hexagonal Zr in P6₃/mmc, hexagonal, nitrogen interstitial at the I2 intrinsic stacking fault on the (0001) plane; r2SCAN (remark: not checked against measurements); minimum segregation energy over the fault sites (E_seg < 0 when bound) -0.014 eV
TiF₄ on amorphous SiO₂ with 4.1 OH/nm², molecularly adsorbed at 0.69 per nm²; HSE06-D3//r²SCAN+rVV10 (remark: the same calculation in r2SCAN+rVV10 missed its lab check; one small patch, and a learned potential made the glass; the surface is metastable, as it has a lower form); E_ads (negative for stable adsorption) -0.94 eV
pristine (0001) facet of α-phase Al₂O₃, C atom (bonded to 3 H and C; C-C 1.52 Å; one of 3 alike) of intact adsorbed W(NtBu)2(NMe2)2, θ = 0.73 nm⁻²; HSE06 ΔSCF on r²SCAN+rVV10 geometries (remark: its lab check passed, but had no case like this); C 1s core ionization energy (relative to the vacuum level of the surface with no adsorbate, calibrated using one experimental peak) 290.19 eV
calcium–tungsten neutral-atom pair in isolation, spin treatment: unrestricted, state: lowest found; scalar-relativistic LDA (remark: unlike r2SCAN's); number of unpaired electrons (nα − nβ) at r = 1.4 Å 2; number of unpaired electrons (nα − nβ) at r = 1.5 Å 2; number of unpaired electrons (nα − nβ) at r = 1.6 Å 2; number of unpaired electrons (nα − nβ) at r = 1.8 Å 2; number of unpaired electrons (nα − nβ) at r = 2.4 Å 4
outward diffusion of C at the Mo(110) surface, 1.8 C atoms/nm², from its most stable site 2.15 to 4.3 Å deep to that up to 2.15 Å deep; rev-vdW-DF2; overall electronic energy barrier (w/o ZPVE) 1.51 eV; ΔE_ZPE (transition state minus initial state) -0.04 eV; attempt frequency ν0 (T = 300 °C) 8.7e+12 s⁻¹
reaction Ni(CH2CHCH2)(Cp)* → Ni(Cp)* + CH2CHCH2* on Al/Ni-terminated NiAl(110) precovered with 2.1 CH2CHCH2 per nm², 0.94 nm² surface supercell; harmonic transition-state theory on rev-vdW-DF2 (remark: this method missed its lab check on clean surfaces' barriers; DFT didn't follow the whole path; may be too fast, as any rise to the separated fragments isn't counted); 200 °C forward rate constant, log10(k/s⁻¹) 2.7; 300 °C forward rate constant, log10(k/s⁻¹) 4.5; 400 °C forward rate constant, log10(k/s⁻¹) 5.8; log10 of the reactive sticking probability at 300 °C, assuming no blocking by the layer -7.0
tetragonal YCo₂Si₂ in I4/mmm, tetragonal, monocrystalline with (110) top facet, current flow along [1-10], zero surface specularity; r²SCAN + a Boltzmann size-effect model (remark: not checked against measurements; its bulk resistivity comes from a calculation that missed its lab check); resistivity of a 5 nm wide square wire at 295 K 51.5 μΩ·cm; resistivity of a 10 nm wide square wire at 295 K 34.0 μΩ·cm; resistivity of a 20 nm wide square wire at 295 K 25.0 μΩ·cm
Al-terminated R-3c Al5Mo(0001) with a flat, clean surface, primitive surface cell; r2SCAN; top-layer relaxation (negative inward) 5.0 %
Cl-covered Si(001)-2×1 with rebonded SB steps, reaction SiH4(g) + Cl* → SiH3* + HCl(g) (exchange with a surface group; the two bonds swap partners) at a surface Si atom that is rebonded to a step, 4.73 nm² cell; r²SCAN+rVV10; d_Si-Si (new bond, final state) 2.35 Å
regular aluminum-oxygen bond near the interface of amorphous ZrO₂ on amorphous Al₂O₃, 1.0 Å into the amorphous Al2O3 from interface 1, total charge 0, reaction: among the atoms of Al-O + HF, a step that breaks Zr-F, Zr-F, O-Al, O-H and Al-O and forms O-H, Al-F and Al-F; HSE06 (remark: one path at one site in one model; a more direct path may be much lower; an end point may not be fully relaxed; not checked against measurements); forward barrier height 1.32 eV; reverse barrier 1.55 eV
binding of F⁻ to [CoF₅(H₂O)]²⁻ in water to give [CoF₆]³⁻ and H₂O; PBE0-D3(BJ)/SMD//B3LYP-D4 with no outer waters (remark: the same calculation in ωB97M-V/SMD missed its lab check; the method's mean absolute error on like measurements is 8.8 log units; a species may have a lower form); base-10 logarithm of the binding constant K at 25 °C 4.4
GaN in P6₃mc, hexagonal, ordered substitutional alloy with In occupying 1/4 of the Ga sites, wurtzite-type, uncharged Ga₃InN₄ cell in space group P3m1 with full (0001) monolayers of In, [0001] tensile loading with all other stresses relaxed to zero; HSE06 on r²SCAN geometries (remark: on a coarse k-mesh that may miss the band edges); HOMO–LUMO gap at the maximum r2SCAN stress (zero if the dopant introduces carriers) 0.42 eV
amorphous mixed oxide of indium, gallium and zinc in the atomic proportions 1:1:4, O atom (bonded to 4 Zn; 2.98 Å from the defect) at interstitial H (charge +1; as a hydroxyl; nearest metals Zn at 2.4 Å, Zn at 2.4 Å, Zn at 2.5 Å, Zn at 2.7 Å and Zn at 2.8 Å); LAK on r²SCAN geometries (remark: such values missed their lab check; a learned potential made the glass); oxygen-17 quadrupolar coupling C_Q 1.47 MHz
amorphous In-Ga-Zn oxide (In:Ga:Zn = 2:1:1), mean spectrum of 32 random O atoms, defect-free, 1 eV broadening, energy scale calibrated to ZnO's measured peak; r²SCAN with a full core hole (remark: such values missed their lab check; a learned potential made the glass); oxygen K-edge photoabsorption onset (defined by σ reaching 0.25 Mb) 531.66 eV; normalized first moment of the O K-edge XAS spectrum over 528–548 eV 538.42 eV; E_peak (O K-edge XAS, peak 1 of 2) 533.6 eV; O K-edge photoabsorption peak location (no. 2 of 2) 537.8 eV
Hf₀.₅Zr₀.₅O₂, tetragonal, S.G. P42/nmc, 3.12% of cation sites occupied by Ge, zero external stress, random alloy modelled by one Zr₁₆Hf₁₅GeO₆₄ SQS; r²SCAN+rVV10; effective number of nearest neighbors of O 3.2; mean bond length of oxygen atoms 2.122 Å
an isolated pair of neutral C and Cl atoms, lowest electronic state found, head-on collision, by centre-of-mass energy; scalar-relativistic PBE0 (remark: not checked against measurements); distance of closest approach at 1 eV 1.228 Å; distance of closest approach at 3 eV 1.183 Å; distance of closest approach at 10 eV 1.082 Å; distance of closest approach at 30 eV 0.935 Å; distance of closest approach at 100 eV 0.727 Å; distance of closest approach at 300 eV 0.4946 Å
unmodified Cu₂O (111) surface, ordered monolayer of the phosphonic acid C11H26NO3P (R-PO(OH)2 → RPO3H* + H*, R = 11-aminoundecyl, H* on a surface anion), areal density 3.23 nm⁻², 1-molecule supercell; rev-vdW-DF2 (remark: this kind of calculation missed its lab check; a non-stoichiometric surface may be more stable; includes a rearrangement of the surface); height of the monolayer's topmost atom above that of the uncoated surface, excluding hydrogen atoms 11.9 Å
an isolated pair of neutral C and Mo atoms, lowest electronic state found, head-on collision, by centre-of-mass energy; scalar-relativistic ωB97M-V (remark: not checked against measurements); distance of closest approach at 1000 eV 0.4002 Å; distance of closest approach at 3000 eV 0.2563 Å
clean RuAl(110) slab, O atom (in CO; bonded to C; one of 2 alike) of reacted dicobalt hexacarbonyl tert-butylacetylene (split into C10H9Co2O4 (on Al and Ru), 2 × CO (on Ru) and H (on Ru)), θ = 1.00 nm⁻²; r²SCAN ΔSCF on r²SCAN+rVV10 geometries (remark: its lab check passed, but had no case like this; other products may be lower); O 1s binding energy (referenced to the Fermi level, calibrated to one measured line) 531.61 eV
gas-phase dissociative ionization e⁻ + Al(iPr)Cl → Al(iPr)⁺ + Cl + 2 e⁻; r²SCAN-D4//ωB97X-D3(BJ) (remark: not checked against measurements); thermochemical reaction threshold ΔE(0 K) 11.01 eV
tetragonal CaGaN in P4/nmm, tetragonal, relaxed using the r2SCAN functional; r²SCAN + spin-orbit coupling + Boltzmann transport with a constant mean free path (remark: the same calculation in r2SCAN missed its lab check; so anisotropic that a polycrystal's value can lie far from the mean); single-band carrier concentration at 295 K from the absolute value of the mean RH 1.00 ×10²² cm⁻³; ratio of Hall mobility to mean free path (in nm) at 295 K 2.46 cm²/(V s)
gas-phase reaction MoOCl4 + SiH(OSiH3)3 → MoH(OSi(OSiH3)3)Cl4, second reactant: a molecular model of a hydride; surface modeled: silica; ωB97X-D3(BJ); q_Hirshfeld(Mo) in the first reactant 0.82 e; internuclear distance of the reacting Si–H bond in the second reactant 1.47 Å; Mayer bond index for the Si-H bond that reacts in the second reactant 0.97; Hirshfeld stockholder charge on the Si atom where the second reactant reacts 0.56 e
gaseous TaCl3Br, name: bromotrichlorotantalum; r²SCAN-D4//ωB97X-D3(BJ) (remark: not checked against measurements); first vertical ionization energy 7.35 eV; AIE 6.95 eV; vertical electron affinity (VEA) 1.55 eV
gas-phase dissociation tBuNHNH2 → NHtBu + NH2, parent molecule: tert-butylhydrazine; r²SCAN-D4//ωB97X-D3(BJ) (remark: not checked against measurements); bond cleavage energy at 0 K 2.38 eV